DFT results

A (110) film of Sc2NiAl (about 9 Å thick, with Mg for the outermost Al) was studied in DFT (LDA), where its work function Φ equals 3.44 eV.

Within DFT-r2SCAN, a neutral Co vacancy (next to 11 Co and 1 Ni) in MnFe2Co8Ni (space group Cmm2) (36-atom cell) (remark: doubtful: the cells may differ in a second way, such as a distortion that only some of them made, so their differences needn't come from the stated change) is found to have a net μ_spin per cell of 72.02 μ_B.

Within DFT-PBEsol, a (010) film of W2MoVO8 (about 10 Å thick (on the ordered crystal's own axes), with S for the outermost O) (remark: doubtful: the cells may be in different spin or electronic states, so their differences needn't come from the stated change) is found to have an electronic density of states near the Fermi level (within about 0.2 eV) of 0.500 states/eV per atom, a near-EF spin polarization of 3.26 % and a highest spin moment of any atom of 0.921 μ_B.

Within r²SCAN+rVV10, Zn substituting for Li (site 1 of 2) in InLi2NaF6 (space group R3) (1 in 8) is found to have an energy of substitution of 4.02 eV.

The (001) surface of YAu3Ga2 (space group C2/m) (12.7 Å film) was studied in DFT (LDA), where its calculated energy band gap equals 0.00 eV.

A (110)-oriented surface of Pd2TiHf3 (space group P4mm) (9.1 Å film) was studied in SG4, where its electronic density of states near the Fermi level (within about 0.2 eV) equals 1.008 states/eV per atom.

Zr substituting for Ti (8-fold site) in Ti5Ge3O (space group P63/mcm) (1 in 20) was studied in DFT-r2SCAN, where its lattice parameter a equals 7.525 Å, its length of lattice vector c equals 5.252 Å, its average distance from the dopant site to its 8 nearest neighbors equals 2.695 Å and its volume change per atom equals 1.478 %.

Within r²SCAN+SOC, Pt substituting for Ag in Al4Cu3AgLa2 (space group P-4m2) (1 in 4) (remark: doubtful: it includes the strain energy of another functional's geometry) is found to have an energy of substitution of -2.01 eV.